DFT results

When grain boundary diffusion of Mg along the Σ5 (210)[001] symmetric tilt grain boundary in fcc Rh is calculated with RPBE (remark: the same calculation in r2SCAN missed its lab check), the segregation energy from its most stable site in bulk Rh (negative if bound) is -0.46 eV.

We ran RPBE on diffusion of Sc along the Rh(111)–α-Al2O3(0001) coincidence boundary, Al2O3 being Al-terminated (matched at 3:1 surface cells, rotated by 30°, Al2O3 strained by -2.2% and -2.2%) (remark: the same calculation in r2SCAN missed its lab check; an idealized interface; the cell's two interfaces act on each other across the thin layer) and found that its segregation energy from its most stable site in bulk Rh (negative if bound) is -1.36 eV.